DFT results

When Hg2 Mg1 S3 in No. 44 is calculated with r²SCAN+rVV10, the volumetric mass density is 5.90 g/cm³, the energy relative to competing phases is 54 meV per atom and the cohesive energy is 2.76 eV/atom. When Ni2 O5 Zn1 in No. 12 is calculated with r²SCAN, the volumetric mass density is 5.14 g/cm³, the energy relative to competing phases is 140 meV per atom, the cohesive energy is 4.10 eV/atom and the DOS at E_F is 0.12 per eV per atom. We ran r²SCAN on Al2 Mn1 Si1 in No. 14 and found that its volumetric mass density is 3.84 g/cm³, its energy relative to competing phases is 88 meV per atom and its cohesive energy is 3.93 eV/atom. When C4 Hf1 Zr3 in No. 221 is calculated with r²SCAN, the volumetric mass density is 8.03 g/cm³, the energy relative to competing phases is 4 meV per atom, the cohesive energy is 7.76 eV/atom and the DOS at E_F is 0.12 per eV per atom.